Computed values

| Crystal | Space group | System | Theory | Remark | Result |
|---|---|---|---|---|---|
| monoclinic Ga2O3 | C2/m | glide by [010] on the (-201) slip plane, cut between planes with d = 1.07 Å, axes chosen so that a > c > b | DFT (r2SCAN) | not checked against measurements | unstable stacking fault energy γ_usf with relaxation only normal to the slip plane 1365 mJ/m²; normalised shear displacement at the peak of the γ-line, out-of-plane relaxation only 0.5; τ_max (relaxed only along the normal) 14.77 GPa |
| hexagonal GaN | P63mc | glide on (10-10) with slip vector 1/3[-12-10], interplanar spacing 1.84 Å at the slip plane, free-hole concentration 2×10²⁰ cm⁻³ | LDA on r2SCAN geometries | not checked against measurements | unstable stacking fault energy γ_usf with relaxation only normal to the slip plane 2493 mJ/m² |
| WSi2 | I4/mmm | slip by 1/2[1-11] on (110), between atomic planes 2.26 Å apart, under 2% tensile biaxial strain in the plane | RPBE on r2SCAN geometries | not checked against measurements | unstable stacking fault energy γ_usf with relaxation only normal to the slip plane 2061 mJ/m² |
| cubic RhAl | Pm-3m | glide by [001] on the (100) slip plane | DFT (r2SCAN) | not checked against measurements | unstable stacking fault energy γ_usf with relaxation only normal to the slip plane 1704 mJ/m²; normalised shear displacement at the peak of the γ-line, out-of-plane relaxation only 0.5; τ_max (relaxed only along the normal) 21.16 GPa |
| cubic Nb | Im-3m | glide on (110) with slip vector 1/2[1-11], normal strain of −3% across the plane (negative = compressive), σ_⊥ held at the resulting value and its work included | LDA on r2SCAN geometries | not checked against measurements | unstable stacking fault energy γ_usf with relaxation only normal to the slip plane 830 mJ/m² |
| cubic GaAs | F-43m | glide on (111) with slip vector 1/2[1-10], on the shuffle plane, electron density n_e = 10×10²⁰ /cm³ (free carriers) | HSE06 on r2SCAN geometries | not checked against measurements; the cell has little or no gap | unstable stacking fault energy γ_usf with relaxation only normal to the slip plane 986 mJ/m² |
| WC | P-6m2 | slip by 1/3[11-20] on (0001) | DFT (r2SCAN) | not checked against measurements | γ_usf, relaxed parallel as well as perpendicular to the slip plane 2961 mJ/m²; fractional slip displacement at the energy maximum, with lateral as well as normal relaxation 0.32 |
| Si | Fd-3m | slip by 1/2[110] on (001), between atomic planes 1.36 Å apart | HSE06 on r2SCAN geometries | not checked against measurements | unstable stacking fault energy γ_usf with relaxation only normal to the slip plane 3138 mJ/m² |